Calculated properties

1. amorphous Al2O3 with 7.2 OH per nm², reaction C4H11Si* + H* → C4H10 + H2Si* at a full inhibitor layer of butylsilane (bound by SiH3(nBu) + H* → SiC4H11* + H2; 2.7 per nm²), 1.11 nm² cell: transition-state theory on rev-vdW-DF2//r²SCAN+rVV10 (remark: r2SCAN+rVV10 missed its lab check on layers' densities and losses; one patch of a glass that a learned potential made; the loss may only thin the layer; the slab has a lower form; with estimated vibrations) log10 of the net rate per site in s⁻¹ at 150 °C, for this reaction in the absence of competing ones -5.8, log10 of the net rate per site in s⁻¹ at 250 °C, for this reaction in the absence of competing ones -2.2, log10 of the net rate per site in s⁻¹ at 350 °C, for this reaction in the absence of competing ones 0.2, log10 of the net rate per site in s⁻¹ at 450 °C, for this reaction in the absence of competing ones 2.0
2. bare TiN(100), reaction [C6H6N]* + MoO2Br2 → Br* + [C6H6N]MoO2Br at a full inhibitor layer of aniline (bound by aniline → C6H6N* + ½ H2; 4.5 per nm²), 1.78 nm² cell, gas at 10 Pa: transition-state theory on optB88-vdW//r²SCAN+rVV10 (remark: not checked against measurements; from a constrained structure, not a true saddle; in the adsorbed product the ligand only bridges to the surface; its electronic state is in doubt; other bonds change too; the top may be a constrained point on the way into the layer; with estimated vibrations) log10 of the net rate per site in s⁻¹ at 250 °C, for this reaction in the absence of competing ones -18.7, log10 of the net rate per site in s⁻¹ at 400 °C, for this reaction in the absence of competing ones -14.9, log10 of the net rate per site in s⁻¹ at 550 °C, for this reaction in the absence of competing ones -12.5
3. bare Ru(0001), reaction RuO4 → RuO4* (between the inhibitors) at a full inhibitor layer of butylphosphonic acid (bound by BuPO3H2 → PC4H10O3* + ½ H2; 5.7 per nm²), less one molecule per cell,, 1.57 nm² cell, gas at 10 Pa: transition-state theory on rev-vdW-DF2//r²SCAN+rVV10 (remark: not checked against measurements; from a constrained structure, not a true saddle; its electronic state is in doubt; other bonds change too; the adsorbed precursor is ionized, so this holds only at about one per cell; the reference layer relaxed to a lower form; the top may be a constrained point on the way into the layer; with estimated vibrations) log10 of the net rate per site in s⁻¹ at 150 °C, for this reaction in the absence of competing ones 4.3, log10 of the net rate per site in s⁻¹ at 250 °C, for this reaction in the absence of competing ones 4.3, log10 of the net rate per site in s⁻¹ at 350 °C, for this reaction in the absence of competing ones 4.2
4. bare (110) face of tungsten, reaction [S]* + MoCp2H2 → H* + [S]MoH(C5H5)2* (MoCp2H2 = bis(cyclopentadienyl)dihydridomolybdenum) at a full inhibitor layer of butanethiol (bound by BuSH → C4H9* + S* + ½ H2; 2.7 per nm²), 1.48 nm² cell, gas at 10 Pa: transition-state theory on optB88-vdW//r²SCAN+rVV10 (remark: not checked against measurements; a spectator ligand has slipped on or left its metal; with estimated vibrations) log10 of the net rate per site in s⁻¹ at 150 °C, for this reaction in the absence of competing ones -21.5, log10 of the net rate per site in s⁻¹ at 250 °C, for this reaction in the absence of competing ones -17.5, log10 of the net rate per site in s⁻¹ at 350 °C, for this reaction in the absence of competing ones -14.8